interstitial O near the interface of Al2O3 on cation-terminated In0.5Ga0.5As(001), 6.0 Å into the In0.5Ga0.5As from interface 2, the lower cation-terminated (001) face of In0.5Ga0.5As against Al2O3, bonded to 1 As + 1 Ga + 1 In at charge +2, bonded to 2 Ga + 2 In at charge -2 by HSE06 (remark: one site in one model; its depth differs with its charge; this method missed its lab check) -> effective electron correlation energy, U_eff, of the defect in charge state +1 -0.42 eV
O interstitial near the Al2O3/Al0.25Ga0.75N(0001) interface, 5.9 Å into the Al0.25Ga0.75N from interface 1, the Ga face, (0001), of Al0.25Ga0.75N against Al2O3, bonded to 1 Al + 3 Ga at charge +2, bonded to 1 Al + 2 Ga at charge -2 by TASK (remark: one site in one model; its depth differs with its charge; the same calculation in HSE06 missed its lab check) -> effective electron correlation energy, U_eff, of the defect in charge state -1 -1.03 eV
interstitial H near the Si2N2O/Si(001) interface, 5.6 Å into the Si from interface 1, bonded to 2 Si at charge +1, bonded to 1 Si at charge -1 by HISS (remark: one site in one model; its depth differs with its charge; the same calculation in HSE06 missed its lab check) -> effective electron correlation energy, U_eff, of the defect in charge state 0 -0.23 eV
near-interfacial C-site Si in the SiO2/4H-SiC(11-20) system, 6.8 Å into the 4H-SiC from interface 1, at a site bonded to 4 Si by HSE06 (remark: one site in one model; this method missed its lab check) -> effective electron correlation energy, U_eff, of the defect in charge state +1 0.49 eV